Computed values

[PBEsol] Ca2MgO3 [P-3m1], (11-20) slab, 4.9 Å thick: E_vac − E_VBM = 3.69 eV
[PBEsol] GdZnAsO [P4/nmm], (100) slab, 7.9 Å thick: surface energy γ = 0.99 J/m²
[HSE06] PtPdSi4 [R-3m], (11-20) slab, 8.2 Å thick: calculated E_gap = 0.00 eV
[LDA] ScZrRuAg [P4mm]: DOS near E_F (about ±0.2 eV) = 0.883 states/eV per atom, average electron speed at the Fermi level = 3.297 10⁵ m/s
[PBEsol] InSiO3 [P-31m]: formation energy from the elements = -2.01 eV/atom
[PET-MAD-S 1.6 (machine-learned potential)] Ru3ZnSi2 [P4/mmm], (110) slab, 8.2 Å thick: surface energy γ = 2.12 J/m²
[HSE06] MnFe2Ge [Fm-3m], (110) surface, 6.0 Å film: DOS near E_F (about ±0.2 eV) = 0.247 states/eV per atom, spin polarisation in the vicinity of the Fermi level = 2.73 %, maximum site-projected spin moment = 3.846 μ_B
[rVV10] SrTl2O2 [R-3m], sheet, 2 layers: electron affinity (EA) = 3.21 eV
[TASK] hexagonal strontium nickelate [P63/mmc]: average electron effective mass = 1.61 m_0
[HSE06] Cs3F2Cl [P-3m1], (10-10) slab, 3.8 Å thick: electron affinity (EA) = 0.77 eV
[rVV10] ZnSe [R-3m]: average electron effective mass = 0.13 m_0; vs lab value: ZnSe (zincblende): electron mass 0.17 m_e (density-of-states)
[PBEsol] Nb3Mo3AgAl [R3], neutral V_Ag, 32 atoms per supercell: DOS near E_F (about ±0.4 eV) = 1.003 states/eV per atom